Computed values

We ran AM05 on LiSc2BiO6 in R3 (-2.25% biaxial strain in the (0001) plane) (remark: doubtful) and found that its mean electron effective mass is 1.33 electron masses.
We ran mBEEF on monoclinic Te₂SeSO₈ in Cm, no. 8 (-0.8% uniaxial strain along [100]) and found that its mean electron effective mass is 0.60 electron masses.
We ran r2SCAN+rVV10 on monoclinic SrGe₂I₆ in C2/m, no. 12 (+2% biaxial strain in the (001) plane) and found that its mean electron effective mass is 0.52 electron masses.
When anatase TiO2 in I41/amd (+2.25% shear strain between [001] and [110]) is calculated with GFN1-xTB (tight binding) (remark: doubtful), the mean electron effective mass is 1.10 electron masses. Measurements on unstrained TiO2 (anatase, I41/amd) find an electron mass of 1 m_e (smallest effective mass, slightly oxygen-deficient).
We ran DFT (PBEsol) on trigonal BaHfSb₂O₈ in P3̄m1, no. 164 and found that its mean electron effective mass is 0.42 electron masses.
When zinc-blende CdS in F-43m is calculated with DFT-LDA, the mean electron effective mass is 0.11 electron masses. Experiment gives CdS (P63mc) an electron mass of 0.2 m_e (at Γ).
When tetragonal YCdAsO in P4/nmm, no. 129 is calculated with TASK (remark: doubtful), the mean electron effective mass is 1.63 electron masses.
We ran r2SCAN+D3(BJ) on monoclinic sulfur (S) in C2/c, no. 15 (+3% shear strain between [010] and [001]) and found that its mean electron effective mass is 0.47 electron masses.
When orthorhombic Cs₄Ag₂AsP in Amm2, no. 38 is calculated with DFT (PBEsol) (remark: doubtful), the mean electron effective mass is 0.36 electron masses.
When triclinic ordered Hf₀.₂₅Zr₀.₇₅O₂ in P1, no. 1 is calculated with r2SCAN meta-GGA, the mean electron effective mass is 1.97 electron masses.
We ran DFT (PBEsol) on tetragonal PbLiSeF in P4/nmm, no. 129 and found that its mean electron effective mass is 0.30 electron masses.
When monoclinic Mg₂Cu₄SiGeS₆Se₂ in Cm, no. 8 is calculated with OFR2, the mean electron effective mass is 0.23 electron masses.
We ran HISS on monoclinic C₆FI₂N₃O₆ in C2, no. 5 (remark: doubtful) and found that its mean electron effective mass is 7.30 electron masses.
When cubic Be₆CdHgTe₈ in F4̄3m, no. 216 is calculated with SCAN, the mean electron effective mass is 0.13 electron masses.
When rhombohedral SnSi₅C₆ in R3, no. 146 (-2% uniaxial strain along [0001]) is calculated with r2SCAN+rVV10, the mean electron effective mass is 0.38 electron masses.
When hexagonal SnHBr₃ in P6₃, no. 173 is calculated with r2SCAN+D3(BJ), the mean electron effective mass is 1.13 electron masses.
We ran r2SCAN+rVV10 on hexagonal ordered Ge₀.₇₅Si₀.₂₅C in P6̄m2, no. 187 (-2% uniaxial strain along [11-20]) and found that its mean electron effective mass is 0.38 electron masses.
When tetragonal NaCdAsO₄ in I4̄, no. 82 (on the lattice of NaZnAsO4) is calculated with DFT (PBEsol), the mean electron effective mass is 0.39 electron masses.
We ran HSE06 hybrid DFT on cubic Rb₂LiAsF₆ in Fm3̄m, no. 225 (-2.4% uniaxial strain along [001]) (remark: doubtful) and found that its mean electron effective mass is 1.38 electron masses.
We ran BEEF-vdW on monoclinic Cs₃K₃H₄F₂ in C2, no. 5 (remark: doubtful) and found that its mean electron effective mass is 0.84 electron masses.
We ran r2SCAN+D3(BJ) on monoclinic Ta₂Te₈ICl in C2, no. 5 and found that its mean electron effective mass is 0.83 electron masses.
When tetragonal ordered MgSe₀.₂Te₀.₈ in I4̄, no. 82 is calculated with WC, the mean electron effective mass is 0.17 electron masses.
When orthorhombic HgMgSeTe in Pmn2₁, no. 31 is calculated with HSE06 hybrid DFT, the mean electron effective mass is 0.12 electron masses.
We ran DFT-LDA on InGaN2 in Pmc21 and found that its mean electron effective mass is 0.08 electron masses.